First-principles data

In2Te3 (Cc) | r²SCAN+rVV10 | elastic stiffness constant C44 12.4 GPa | elastic stiffness constant C55 10.0 GPa | elastic stiffness constant C66 12.4 GPa | elastic stiffness constant C15 0.5 GPa | elastic stiffness constant C25 0.2 GPa | elastic stiffness constant C35 -0.4 GPa
Br2Cl4HfK2 (C2/m) | r²SCAN+rVV10 | elastic stiffness constant C46 1.2 GPa
Ca4SSeTe2 (P2/m) | r²SCAN+rVV10 | elastic stiffness constant C46 8.8 GPa
BFeHKO9P2 (P2_1/c) | r²SCAN+U | elastic stiffness constant C46 21.5 GPa
Na2Nb4O11 (Cc) | DFT (r2SCAN) | elastic stiffness constant C11 155 GPa | elastic stiffness constant C12 121 GPa | elastic stiffness constant C13 73.6 GPa | elastic stiffness constant C22 297 GPa | elastic stiffness constant C23 74.1 GPa | elastic stiffness constant C33 265 GPa
Zr2CoGa2 (C2/m) | DFT (r2SCAN) | elastic stiffness constant C11 225 GPa | elastic stiffness constant C12 86.3 GPa | elastic stiffness constant C13 62.3 GPa | elastic stiffness constant C22 176 GPa | elastic stiffness constant C23 119 GPa | elastic stiffness constant C33 192 GPa
Ga4Si2Y3 (C2/m) | DFT (r2SCAN) | elastic stiffness constant C46 -2.3 GPa
DyCl3 (Cmcm) | r²SCAN+rVV10 | elastic stiffness constant C44 9.0 GPa | elastic stiffness constant C55 32.8 GPa | elastic stiffness constant C66 14.1 GPa
Au3Cu2Zn2 (C2/m) | DFT (r2SCAN) | elastic stiffness constant C46 -7.9 GPa
Ca3Cu2Si4Zn2 (Immm) | DFT (r2SCAN) | elastic stiffness constant C11 104 GPa | elastic stiffness constant C12 29.1 GPa | elastic stiffness constant C13 55.1 GPa | elastic stiffness constant C22 171 GPa | elastic stiffness constant C23 46.3 GPa | elastic stiffness constant C33 146 GPa
Sn4SiS6 (Cc) | r²SCAN+rVV10 (remark: elastically unstable) | elastic stiffness constant C44 9.9 GPa | elastic stiffness constant C55 6.4 GPa | elastic stiffness constant C66 1.6 GPa | elastic stiffness constant C15 -2.0 GPa | elastic stiffness constant C25 3.9 GPa | elastic stiffness constant C35 6.5 GPa
CsCl-type CdSm | DFT (r2SCAN) | elastic stiffness constant C11 70.0 GPa | elastic stiffness constant C12 49.4 GPa | elastic stiffness constant C44 36.9 GPa
La8CoNi2 (C2/m) | DFT (r2SCAN) | elastic stiffness constant C44 12.8 GPa | elastic stiffness constant C55 15.8 GPa | elastic stiffness constant C66 10.6 GPa | elastic stiffness constant C15 -4.9 GPa | elastic stiffness constant C25 -3.1 GPa | elastic stiffness constant C35 2.5 GPa
AlMg3Zn8 (R3m) | DFT (r2SCAN) | elastic stiffness constant C11 112 GPa | elastic stiffness constant C12 59.7 GPa | elastic stiffness constant C13 52.5 GPa | elastic stiffness constant C33 130 GPa | elastic stiffness constant C44 19.3 GPa | elastic stiffness constant C14 -5.5 GPa
AlCoGd3S7 (P6_3) | DFT (r2SCAN) | elastic stiffness constant C11 111 GPa | elastic stiffness constant C12 35.2 GPa | elastic stiffness constant C13 47.1 GPa | elastic stiffness constant C33 105 GPa | elastic stiffness constant C44 38.5 GPa
La3Pt4Zn4 (Immm) | DFT (r2SCAN) | elastic stiffness constant C44 19.8 GPa | elastic stiffness constant C55 10.7 GPa | elastic stiffness constant C66 53.8 GPa
Bi4La5Te (Immm) | r²SCAN+rVV10 | elastic stiffness constant C44 18.7 GPa | elastic stiffness constant C55 60.9 GPa | elastic stiffness constant C66 19.1 GPa
LaPdAuIn (R3m) | DFT (r2SCAN) | elastic stiffness constant C11 128 GPa | elastic stiffness constant C12 80.7 GPa | elastic stiffness constant C13 58.7 GPa | elastic stiffness constant C33 87.1 GPa | elastic stiffness constant C44 29.0 GPa | elastic stiffness constant C14 -2.9 GPa
FeNiAl2 (Fm-3m) | DFT (r2SCAN) | elastic stiffness constant C11 244 GPa | elastic stiffness constant C12 103 GPa | elastic stiffness constant C44 139 GPa
Mg2O4Pd (Imma) | DFT (r2SCAN) | elastic stiffness constant C44 83.4 GPa | elastic stiffness constant C55 75.4 GPa | elastic stiffness constant C66 42.3 GPa
BaNiP2Ru (I-4m2) | DFT (r2SCAN) | elastic stiffness constant C11 164 GPa | elastic stiffness constant C12 36.4 GPa | elastic stiffness constant C13 62.0 GPa | elastic stiffness constant C33 127 GPa | elastic stiffness constant C44 41.2 GPa | elastic stiffness constant C66 47.8 GPa
AgGaGe2O6 (C2/c) | DFT (r2SCAN) | elastic stiffness constant C44 15.0 GPa | elastic stiffness constant C55 31.4 GPa | elastic stiffness constant C66 35.1 GPa | elastic stiffness constant C15 11.8 GPa | elastic stiffness constant C25 12.7 GPa | elastic stiffness constant C35 19.5 GPa
SrPd4Al6 (P-6m2) | DFT (r2SCAN) | elastic stiffness constant C11 175 GPa | elastic stiffness constant C12 85.4 GPa | elastic stiffness constant C13 82.1 GPa | elastic stiffness constant C33 187 GPa | elastic stiffness constant C44 52.5 GPa
Hf3N2O3 (Cmcm) | DFT (r2SCAN) | elastic stiffness constant C11 340 GPa | elastic stiffness constant C12 151 GPa | elastic stiffness constant C13 133 GPa | elastic stiffness constant C22 332 GPa | elastic stiffness constant C23 91.8 GPa | elastic stiffness constant C33 331 GPa
KLaGeS4 (P21) | r²SCAN+rVV10 | elastic stiffness constant C46 -0.5 GPa
BiO6PtSc (P4_2nm) | DFT (r2SCAN) | elastic stiffness constant C11 217 GPa | elastic stiffness constant C12 173 GPa | elastic stiffness constant C13 139 GPa | elastic stiffness constant C33 393 GPa | elastic stiffness constant C44 84.0 GPa | elastic stiffness constant C66 180 GPa
SnS (P212121) | r²SCAN+rVV10 | elastic stiffness constant C44 18.1 GPa | elastic stiffness constant C55 16.7 GPa | elastic stiffness constant C66 2.4 GPa
LaCoZr2N4 (Cmcm) | DFT (r2SCAN) | elastic stiffness constant C44 101 GPa | elastic stiffness constant C55 106 GPa | elastic stiffness constant C66 119 GPa
AlGa2Sc6 (Immm) | DFT (r2SCAN) | elastic stiffness constant C44 44.7 GPa | elastic stiffness constant C55 62.1 GPa | elastic stiffness constant C66 63.6 GPa
CaO3Si (C2/c) | DFT (r2SCAN) | elastic stiffness constant C11 164 GPa | elastic stiffness constant C12 69.5 GPa | elastic stiffness constant C13 43.9 GPa | elastic stiffness constant C22 134 GPa | elastic stiffness constant C23 53.9 GPa | elastic stiffness constant C33 241 GPa
La3Rh4Zn4 (Immm) | DFT (r2SCAN) | elastic stiffness constant C11 146 GPa | elastic stiffness constant C12 93.5 GPa | elastic stiffness constant C13 73.9 GPa | elastic stiffness constant C22 122 GPa | elastic stiffness constant C23 76.7 GPa | elastic stiffness constant C33 147 GPa
Cu4MnPd5 (P4/mmm) | DFT (r2SCAN) | elastic stiffness constant C11 188 GPa | elastic stiffness constant C12 155 GPa | elastic stiffness constant C13 155 GPa | elastic stiffness constant C33 193 GPa | elastic stiffness constant C44 101 GPa | elastic stiffness constant C66 105 GPa